DFT results

[optB88-vdW//r2SCAN+rVV10] bare Cu(111), (cyclopentadienyl)tris(dimethylamido)hafnium adsorbed on a full inhibitor layer of diethyl sulfide (bound by Et2S → C4H9S* + ½ H2; 2.7 per nm²), less one molecule per cell,, 1.48 nm² cell (remark: not checked against measurements): energy of molecular adsorption, with negative values meaning bound = -1.17 eV
[LDA] layered hexagonal (held flat) AlN with Ca on 16.7% of the cation sites and Si on 16.7% of the cation sites, stress-free, one quasi-random Al32Ca8Si8N48 cell (remark: not checked against measurements): lattice constant a = 3.354 Å, cell length c = 4.226 Å
[PBE0-D3(BJ) on r2SCAN+rVV10 geometries] glassy Si4O5N2, one He atom, at one cell's bottleneck, in a ring of 7 Si, 3 N and 4 O atoms, centred 2.21 Å from the nearest atom of the undisturbed glass, closest contact He to O 2.33 Å (remark: not checked against measurements; a learned potential made the glass): permeation energy barrier ΔE_perm (top of the easiest pathway through the glass, with the free gas as zero) = 0.20 eV, percolation barrier for diffusion through the glass, measured from the deepest site = 0.24 eV
[PBEsol] monoclinic P21/c Hf0.5Zr0.5O2 with 18.8% cation-site La doping and 4.69% of O sites vacant for charge compensation, stress-free, one quasi-random Hf13Zr13La6O61 cell (remark: not checked against measurements; the polar phase is strongly distorted): energy relative to the polar orthorhombic Pca2_1 phase = 13.2 meV per formula unit
[r2SCAN] amorphous indium gallium zinc oxide with an atomic ratio of In:Ga:Zn = 1:3:6, Zn atom (bonded to 4 O; 3.84 Å from the defect) (the lower in shift of 2 such) at an O vacancy holding one H (charge -1; as H on metal; the missing O was bonded to 2 Ga and 1 Zn; nearest metals Ga at 1.8 Å, Zn at 2.0 Å, Ga at 2.4 Å, Zn at 2.5 Å and Zn at 3.1 Å) (remark: not checked against measurements; a learned potential made the glass; it may ionize in a larger cell; metals trap two of the electrons, and in HSE06 such forms are almost never as stable as charge +1; without the cell's charged background, about 0.2 eV higher per unit of positive charge; with the core hole its sign may differ): Zn 1s binding energy shift without final-state effects, relative to the Zn average in the defect-free film = -0.06 eV, defect-induced initial-state shift in the Zn 1s binding energy of the same atom = 0.03 eV
[PBEsol] wurtzite AlN with Zn on 12.5% of the cation sites and Si on 12.5% of the cation sites, stress-free, one quasi-random Al36Zn6Si6N48 cell, single domain (remark: not checked against measurements): stress-form piezoelectric constant (e33) = 1.35 C m⁻², stress-form piezoelectric constant (e31) = -0.59 C m⁻², stress-form piezoelectric constant (e15) = -0.35 C m⁻², substrate-clamped piezoelectric coefficient (e31,f) = -0.99 C m⁻²
[RPBE ΔSCF on r2SCAN+rVV10 geometries] pristine molybdenum (110) substrate, C atom (bonded to 2 H, O and C; one of 4 alike) of intact adsorbed Si(OEt)4, coverage 0.89 per nm² (remark: not checked against measurements; partly dissociated, with a bond stretched by over 18%): core-level C 1s binding-energy shift (relative to C bonded to 2 H, O and C in gaseous Si(OEt)4, after adding the adsorbate-free surface's work function) = -1.08 eV
[PBEsol + Boltzmann transport with a constant relaxation time] Zr2PdSb3 (No. 115), r2SCAN structure (remark: the same calculation in r2SCAN missed its lab check on Hall coefficients for a constant mean free path; a component's sign depends on the scattering that is assumed; so anisotropic that a polycrystal's value can lie far from the mean): ordinary R_H (B ∥ a, B → 0, 295 K) = 7.29 ×10⁻¹⁰ m³/C, low-field ordinary Hall coefficient R_H at 295 K for B ∥ c = -0.845 ×10⁻¹⁰ m³/C, directional mean of the ordinary Hall coefficient for ω_cτ ≪ 1 at 295 K (R_H < 0 for electrons) = 4.58 ×10⁻¹⁰ m³/C
[r2SCAN] an extra H atom in amorphous Ti37Al27C36, in one cell, at the highest saddle of the easiest endless path, with nearby atoms Al 1.78, Ti 1.89, Ti 2.19 Å away (remark: a learned potential made the glass): net Bader charge of the hydrogen atom = -0.82 e, approximate partial volume of H = 1.8 Å3, maximum host-atom displacement (Al atom) = 0.13 Å
[r2SCAN+rVV10] monoclinic P21/c Hf0.5Zr0.5O2 with 3.12% cation-site Sr doping and 1.56% of O sites vacant for charge compensation, clamped to the polar phase's (001) plane at -3% biaxial strain, in its own lowest orientation, one quasi-random Zr16Hf15SrO63 cell: cell angle beta = 97.4 deg, unit-cell volume per cation site = 33.47 Å3, (σ_xx + σ_yy)/2 with z along the plane normal, tensile positive = -13.8 GPa
[DD-PBE0 on r2SCAN geometries] an extra Al atom in amorphous SrTiO3, charge +3, mean over cells (remark: not checked against measurements; a learned potential made the glass; a lower path may be missing): barrier for 10 Å migration out of its deepest site = 2.81 eV
[B2GP-PLYP-D3(BJ)//ωB97X-D3(BJ)] the gas-phase dissociation Ta(NEt)I3 → TaI3 + NEt (remark: not checked against measurements; a ground state's spin is unsure): bond dissociation energy D_0 = 6.76 eV
[r2SCAN] quartz (SiO2) (No. 154), P dopant on a Si site complexed with a Ge dopant on a Si site, charge +1: atoms-in-molecules (AIM) charge of one oxygen atom 0.6 Å from the defect's center = -1.46 e, atoms-in-molecules (AIM) charge of one oxygen atom 2.2 Å from the defect's center = -1.59 e, atoms-in-molecules (AIM) charge of one oxygen atom 2.3 Å from the defect's center = -1.44 e, atoms-in-molecules (AIM) charge of one oxygen atom 2.6 Å from the defect's center = -1.59 e, Bader charge on a single O atom at 2.7 Å from the defect centre, the lower of 2 distinct values there = -1.59 e, net Bader charge of one oxygen atom located 2.7 Å from the center of the defect, for the higher-valued of 2 kinds of site there = -1.44 e
[PBEsol] Co (P63/mmc), under a constant hydrostatic pressure of 8 GPa, in tension along [2-1-10], other stresses relaxed, stress and strain counted from the hydrostatic state: total magnetization per 2-atom cell under 0% tensile strain = 3.1 μB, total magnetization per 2-atom cell under 1% tensile strain = 3.1 μB, total magnetization per 2-atom cell under 2.5% tensile strain = 3.11 μB, total magnetization per 2-atom cell under 5% tensile strain = 3.13 μB, total magnetization per 2-atom cell under 6.2% tensile strain = 3.14 μB, total magnetization per 2-atom cell under 7.5% tensile strain = 3.15 μB
[HSE06 ΔSCF on r2SCAN+rVV10 geometries] surface-hydroxylated m-HfO2(-111) (2.3 OH_t and 2.3 OH_br per nm²), surface Hf atom (bonded to 6 O, and to N of the adsorbate; 1.8 Å below the adsorbate-free surface's top heavy atom; one of 2 alike) beside the adsorbed product of the step O-Hf(C5H5)(NMe2)2* + O3 → O-Hf(NMe2)2(C5H5O3)* (earlier: HfCp(NMe2)3 binds at O-H and loses NMe2 as HNMe2), coverage 0.76 per nm² (remark: its lab check passed, but had no case like this; the product may have lower forms; less sure for a transition metal in a compound): E_B(Hf 4f7/2) − E_B(substrate Hf 4f7/2) = 0.00 eV
[PBE0-D3(BJ)//ωB97X-D3(BJ)] an intermediate of the gas-phase oxidative addition RhCl(CO)2 + SiH4 → RhH(SiH3)Cl(CO)2, singlet, with both the old and the new bonds (remark: not checked against measurements): enthalpy relative to the separated reactants at 298 K = -75.8 kJ mol⁻¹